DFT results

the reaction acac* + H2O* → Hacac* + OH* on Mo(321), Hacac: acetylacetone (enol), acac: acetylacetonate by harmonic transition-state theory on RPBE//rev-vdW-DF2 → log10 of the forward rate constant in s⁻¹ (200 °C, per site at unit coverages) 6.8, log10 of the forward rate constant in s⁻¹ (300 °C, per site at unit coverages) 7.7, log10 of the forward rate constant in s⁻¹ (400 °C, per site at unit coverages) 8.3, log10 of the backward rate constant in s⁻¹ (300 °C, per site at unit coverages) 2.6